At the r²SCAN level, Cl substituting for P in TaCo2P2 [P-3m1] (1 in 12) shows a ΔE_sub of 3.45 eV. According to MS0, silver incorporated on the gold sublattice in alpha-TiAu (1 in 16) (remark: doubtful: it includes the strain energy of another functional's geometry) has a ΔE_sub of 0.84 eV. At the MS-B86bl level, niobium incorporated on the hafnium sublattice in HfPd2Cu [Pmmn, No. 59] (1 in 8) (remark: doubtful: it includes the strain energy of another functional's geometry) shows a ΔE_sub of 1.25 eV. At the PBEsol level, Zr substituting for Hf (site 2 of 2) in BaHf3N4 [P63/mmc] (1 in 18) shows a ΔE_sub of 0.01 eV. According to r²SCAN+D3(BJ), titanium incorporated on the bismuth sublattice in Cu2BiInSe4 [I-42m, No. 121] (1 in 4) has a ΔE_sub of -2.19 eV. According to optB88-vdW, Sb substituting for Ge in Zr5TaGe4 [P4/m] (1 in 12) (remark: doubtful: it includes the strain energy of another functional's geometry) has a ΔE_sub of 0.80 eV. According to SevenNet-l3i5 (machine-learned potential), Al substituting for Zn (site 4 of 5) in MgZn5S3Se3 [Cm] (1 in 15) has a ΔE_sub of -0.47 eV. At the HSE06 level, gold incorporated on the silver sublattice (site 1 of 2) in Ag3PSe4 [I-42m, No. 121] (1 in 12) (remark: doubtful: it includes the strain energy of another functional's geometry) shows a ΔE_sub of 0.67 eV. At the r²SCAN level, tin incorporated on the niobium sublattice in KNaLaNbO5 [P4/nmm, No. 129] (1 in 4) shows a ΔE_sub of 7.26 eV. At the HSE06 level, phosphorus incorporated on the selenium sublattice (site 2 of 2) in Cd2Zn2SSe3 [Amm2, No. 38] (1 in 12) (remark: doubtful: it includes the strain energy of another functional's geometry) shows a ΔE_sub of 2.66 eV. According to PBEsol, Pb substituting for In (next to 4 Ag and 6 Au) in Au3Ag2In3 [C2/m] (1 in 9) has a ΔE_sub of 0.53 eV. According to HSE06, bismuth incorporated on the tin sublattice (4-fold site) in Ca2Rh4Sn3Sb [C222, No. 21] (1 in 9) has a ΔE_sub of 0.78 eV. According to LAK, arsenic incorporated on the silicon sublattice in Mg2SiO4 [P-3m1, No. 164] (1 in 6) (remark: doubtful: it includes the strain energy of another functional's geometry) has a ΔE_sub of 6.61 eV. At the LDA level, Ge substituting for Ga (site 5 of 7) in Ga7AlTe4Se4 [P3m1] (1 in 21) (remark: doubtful: it includes the strain energy of another functional's geometry) shows a ΔE_sub of 1.20 eV. According to TM, titanium incorporated on the zirconium sublattice in Mg3Zr2 [R-3m, No. 166] (1 in 14) (remark: doubtful: it includes the strain energy of another functional's geometry) has a ΔE_sub of 0.12 eV. According to SevenNet-0 (machine-learned potential), sulfur incorporated on the tin sublattice in inverse perovskite Sr3SnO (1 in 8) has a ΔE_sub of -0.73 eV. According to r²SCAN, Ga substituting for Al in In2AlN3 [P63mc] (1 in 8) has a ΔE_sub of 1.70 eV. At the HSE06 level, ruthenium incorporated on the aluminum sublattice (4-fold site) in brownmillerite-type Ca2Al2O5 (1 in 8) (remark: doubtful: it includes the strain energy of another functional's geometry) shows a ΔE_sub of 7.17 eV. According to rev-vdW-DF2, titanium incorporated on the yttrium sublattice in YNiIn [P31m, No. 157] (1 in 9) (remark: doubtful: it includes the strain energy of another functional's geometry) has a ΔE_sub of 1.14 eV. At the r²SCAN level, Zn substituting for In (site 2 of 2) in Y12In3Al [P4/mmm] (1 in 6) shows a ΔE_sub of 1.24 eV. At the MACE-MPA-0 (machine-learned potential) level, Cu substituting for In in InSiTe3 [P-31m] (1 in 6) (remark: doubtful: it includes the strain energy of another functional's geometry) shows a ΔE_sub of 1.45 eV. According to TM, chlorine incorporated on the selenium sublattice (site 2 of 2) in La4SbSe3 [Pmmm, No. 47] (1 in 12) (remark: doubtful: it includes the strain energy of another functional's geometry) has a ΔE_sub of 0.72 eV. According to rVV10, cadmium incorporated on the gallium sublattice (site 2 of 4) in Ga4Te3S [P-3m1, No. 164] (1 in 24) has a ΔE_sub of 0.75 eV. At the r²SCAN level, tellurium incorporated on the chlorine sublattice in CdC4N2H4Cl2 [C2/m, No. 12] (1 in 4) shows a ΔE_sub of 3.01 eV.